First-principles data

crystal & symmetry & case & functional & remark & shortest H–Si bond length at the defect [Å] \\
\hline
3C-silicon carbide & F$\bar{4}$3m, cubic & C vacancy adjacent to a H interstitial defect, 3C polytype, charge +3, nearly C3v symmetry & HSE06 at r2SCAN's lattice & the H fills the vacancy & 1.789 \\